We ran HSE06 on AlSiCN (Pmn2_1, #31) and found that its calculated least direct gap is 4.79 eV. We ran HSEsol on Na2CdSnS4 (I-4, #82) and found that its electronic permittivity is 4.07, its lowest optical vibration at Γ is 73 cm⁻¹ and its highest vibration at Γ, with the longitudinal shift is 389 cm⁻¹. We ran r2SCAN on AgIn2AsTe2 (I-4m2, #119) and found that its bulk modulus is 46 GPa. When ilmenite NaBiO3 (R-3) is calculated with derived from AMSET without the carriers' screening of phonons (r2SCAN's bands fitted to HSE06's, with spin-orbit coupling), and from the phonons' Boltzmann equation (r2SCAN), the peak figure of merit with holes at 600 K for the lattice scaled from 300 K is 0.0306. When ZrSnTe4 (Cmc2_1, #36) is calculated with AMSET without the carriers' screening of phonons (r2SCAN's bands fitted to HSE06's, with spin-orbit coupling), the share of polar phonons in the pure crystal's scattering of electrons at 900 K is 92 %, the ratio of the best axis's peak power factor with electrons at 900 K by AMSET to the worst axis's at that doping is 5.7, the peak power factor with electrons at 900 K by AMSET along the best axis is 27.6 μW/(cm K²), the conductivity with 10¹⁹ electrons per cm³ at 900 K by AMSET is 25 S/cm and the mobility with 10¹⁹ electrons per cm³ at 900 K by AMSET is 15 cm²/(V s). When Sc3BO6 (Pnma, #62) is calculated with r2SCAN, the volume is 11 Å³ per atom. When WTe3O12 (P-1, #2) is calculated with r2SCAN+rVV10, the lattice thermal conductivity along a at 300 K by the Boltzmann equation in r2SCAN is 33.55 W/(m K), the lattice thermal conductivity along b at 300 K by the Boltzmann equation in r2SCAN is 39.56 W/(m K), the lattice thermal conductivity along c at 300 K by the Boltzmann equation in r2SCAN is 33.36 W/(m K), the free path beyond which half of the heat is carried at 300 K by the Boltzmann equation in r2SCAN is 66.6 nm, the mean lattice thermal conductivity with one isotope of each element at 300 K by the Boltzmann equation in r2SCAN is 36.03 W/(m K) and the share of the heat-carrying phonons' scattering that is by four-phonon collisions at 300 K by the Boltzmann equation in r2SCAN is 3.0 %. When wurtzite MgSe is calculated with Boltzmann equation in r2SCAN+rVV10, the share of the lattice thermal conductivity that is tunnelling between modes at 300 K by the Boltzmann equation in r2SCAN is 0.17 %, the ratio of the best direction's lattice thermal conductivity to the worst's at 300 K by the Boltzmann equation in r2SCAN is 1.18, the lattice thermal conductivity in its worst direction at 300 K by the Boltzmann equation in r2SCAN is 21.93 W/(m K), the mean width of the phonons, as a share of their frequency, at 300 K by the Boltzmann equation in r2SCAN is 0.70 % and the mean lattice thermal conductivity at 300 K by the Boltzmann equation in r2SCAN is 23.25 W/(m K). We ran a thermal average over PBEsol's bands (fitted to HSE06's, with spin-orbit coupling) on LiAlTe2 (I-42d, #122) and found that its electrons' conductivity mass on HSE06's bands is 0.426 mₑ. When LaAsO4 (I4_1/a, #88) is calculated with r2SCAN, the volume is 13 Å³ per atom. We ran r2SCAN+rVV10 on PbLa2Te4(100) (C2/m, #12) and found that its surface energy is 0.3 J/m². When LaAgO2(01-12) (R-3m, #166) is calculated with r2SCAN, the ionization energy is 4.8 eV.